Within r2SCAN ΔSCF, a Ga atom (with a share of the trapped electrons; neighbours O at 1.90, 1.92 and 1.97 Å; nearest metal Ga at 2.52 Å; 4.04 Å from the defect) at interstitial H (charge -1; as a hydroxyl; nearest metals Zn at 2.3 Å, Ga at 2.5 Å, Ga at 3.1 Å, Zn at 3.4 Å and Ga at 3.4 Å) in amorphous Ga-Zn oxide (Ga:Zn = 2:1) (remark: not checked against measurements; a learned potential made the glass; metals trap two of the electrons; without the cell's charged background, about 0.2 eV higher per unit of positive charge) is found to have a Ga 2p core-level binding energy shift relative to the Ga average in the defect-free film of -0.48 eV.
Within r2SCAN on HSE06 geometries, Mg on Zr's site next to interstitial H in monoclinic ZrO2 (P21/c) (charge 0, spin 1/2, about C1 symmetry, nucleus: H with 1 O at 0.99 Å, 1 Mg at 2.12 Å and 1 Zr at 2.50 Å, part of the defect, 2.94 Å from the atom with the most spin) (remark: this charge is never the stable one) is found to have an isotropic component of the ¹H hyperfine tensor of -0.72 MHz, an electron–nuclear dipolar coupling A<sub>dip</sub> of ¹H (A∥ = A<sub>iso</sub> + 2A_dip) of 2.20 MHz and a Voronoi spin population of the atom of 0.000 electrons.
Within r2SCAN, the (H<sub>i</sub> + Ta<sub>Hf</sub>) complex in monoclinic HfO<sub>2</sub> (No. 14) (charge state 0) (remark: such values missed their lab check, which had only other elements) is found to have a Hf 4f initial-state CLS (binding-energy scale, perfect-crystal reference) of one atom at a distance of 2.7 Å from the defect centre of 0.15 eV, a Hf 4f initial-state CLS (binding-energy scale, perfect-crystal reference) of one atom at a distance of 3.1 Å from the defect centre of 0.00 eV, a Hf 4f initial-state CLS (binding-energy scale, perfect-crystal reference) of one atom at a distance of 3.5 Å from the defect centre of 0.04 eV, a Hf 4f initial-state CLS (binding-energy scale, perfect-crystal reference) of one atom at a distance of 3.6 Å from the defect centre of 0.12 eV, a Hf 4f binding energy shift from the defect-free crystal in the initial-state approximation, for one atom 3.7 Å from the defect centre (lower value of 2 site types at this distance) of -0.14 eV and an initial-state chemical shift of the hafnium 4f binding energy, referenced to the perfect lattice, for the atom with the higher value of 2 distinct kinds lying 3.7 Å from the centre of the defect of 0.00 eV.
Within transition-state theory on r2SCAN+rVV10, the etch step (*Ge)2GeF2 + HCl(g) → (*Ge)GeClF2 + *GeH (HCl breaking the Ge-Ge back bond; once the site has reacted with 1 HF) on Ge(111), with one H on each top Ge atom (1.25 nm² cell) (remark: this method missed its lab check on barriers) is found to have a log10 reaction rate (s⁻¹ per free site, from gas, 1 Torr, 25 °C) of -18.1, a log10 reaction rate (s⁻¹ per free site, from gas, 1 Torr, 250 °C) of -9.1, a log10 reaction rate (s⁻¹ per free site, from gas, 1 Torr, 600 °C) of -4.2, a log10(k/s⁻¹) for barrier crossing from the adsorbed state at 25 °C of -13.3, a log10(k/s⁻¹) for barrier crossing from the adsorbed state at 250 °C of -2.4 and a log10(k/s⁻¹) for barrier crossing from the adsorbed state at 600 °C of 3.4.
An O atom (bonded to 1 In, 1 Ga and 1 Zn; 2.67 Å from the defect) at an O vacancy holding one H (charge -1; as H on metal; the missing O was bonded to 2 Ga and 1 Zn; nearest metals Ga at 1.5 Å, Ga at 1.7 Å, Zn at 2.3 Å, Ga at 3.2 Å and Ga at 3.3 Å) in amorphous In-Ga-Zn oxide (In:Ga:Zn = 1:3:2) was studied in r2SCAN (remark: such values missed their lab check; a learned potential made the glass; metals trap two of the electrons, and in HSE06 such forms are almost never as stable as charge +1), where its ¹⁷O quadrupolar coupling constant C_Q equals 6.00 MHz and its η (EFG) equals 0.39.
Within PBEsol on r2SCAN+rVV10 geometries, TiO<sub>2</sub> (anatase, 16 f.u. cell, 1 S in place of O) (stress-free, space group P1, the ideal anatase cell's axes a ≤ b) (remark: this method missed its lab check; functionals give different space groups) is found to have an electronic contribution to the permittivity along a of 6.90, an ε^∞_bb of 7.27 and a high-frequency dielectric constant along c of 6.52.
Within ωB97X-D3(BJ), the gas-phase protolysis Ru(Me-amd)2(CO)2 + HCOOH → Ru(Me-amd)(HCOO)(CO)2 + HMe-amd (HMe-amd: N,N'-dimethylacetamidine, Me-amd: N,N'-dimethylacetamidinate) is found to have an entropy change from separated reactants to the transition state on the singlet potential energy surface at 298 K and 1 bar of -195.3 J/(mol K) and a zero-point energy of the singlet transition state relative to the separated reactants of 4.3 kJ/mol.
Within DD-RSH-CAM, an Y<sub>Al</sub> center in ordered In<sub>0.25</sub>Al<sub>0.75</sub>As (No. 215) (ordered phase of the alloy) is found to have an Y–As nearest-neighbour bond length for charge 0 of 2.74 angstrom and a displacement of Y from the lattice site in charge state 0 of 0.03 angstrom.